Formula	Space group	System	Theory	Remark	Result
TiSi₂	Cmcm, #63	migration of the Ge interstitial, a < c < b	r²SCAN	-	Bader charge on Ge at the saddle point -0.79 e; magnetic moment of Ge at the transition state 0 μB; relaxation volume ΔV_rel at the transition state 23.7 Å3; minimum Ge-Si distance at the transition state 2.32 Å; minimum Ge-Ti distance at the transition state 2.51 Å
Ta₂C	P-3m1, #164	migration of the Ge interstitial	r²SCAN	-	Bader charge on Ge at the saddle point -1.15 e; magnetic moment of Ge at the transition state 0 μB; relaxation volume ΔV_rel at the transition state 23.8 Å3; minimum Ge-Ta distance at the transition state 2.16 Å
ZrSi2	Cmcm	Ge on Si's site, the lowest of the inequivalent sites	r²SCAN	-	Bader charge on Ge -0.63 e; local magnetic moment on Ge 0 μB; defect relaxation volume 2.2 Å3; minimum Ge-Si distance 2.64 Å; minimum Ge-Zr distance 2.84 Å
Ge	-	N–vacancy pair (NGe–VGe), at the measured lattice, charge -1, atom: Ge with 1 N at 1.95 Å and 3 Ge at 2.47 to 2.53 Å, 2.0 Å from the defect	r²SCAN	the ground state's spin is unsure	ground-state q_Bader(Ge) 0.50 e; Bader charge difference Δq of Ge (defective minus pristine crystal) 0.50 e
single interstitial Ge atom in a-TiO₂	-	charge state +2, averaged over the lowest-energy site in each cell	r²SCAN	a learned potential made the glass	Bader charge on the Ge atom 1.40 e; spin moment of the whole cell (N↑ − N↓) 0.0 μB
4H-SiC	-	F–Ge complex (FC–GeSi), 4H polytype, charge -1, on the C site with 4 Si at 1.88 to 1.90 Å and the Si site with 4 C at 1.88 to 1.89 Å, atom: Ge with 3 C at 1.95 to 2.06 Å and 1 F at 2.48 Å, part of the defect	r²SCAN	-	ground-state q_Bader(Ge) 1.03 e
an extra Ge atom in amorphous ZrO2	-	charge +1, mean over cells' lowest sites	r²SCAN	a learned potential made the glass; charge or spin leaves the guest in some cells	Bader charge on the Ge atom 1.03 e; spin moment of the whole cell (N↑ − N↓) 1 μB
single interstitial Ge atom in a-Ru₄₆W₂₈N₂₆	-	relaxed from the largest voids, site-averaged	r²SCAN	a learned potential made the glass	QTAIM charge of Ge at the equilibrium position 0.13 e; QTAIM atomic volume of Ge at the equilibrium position 14.7 Å3; Ge magnetic moment at the energy minimum 0 μB; minimum interatomic distance to Ge at its resting site 2.35 Å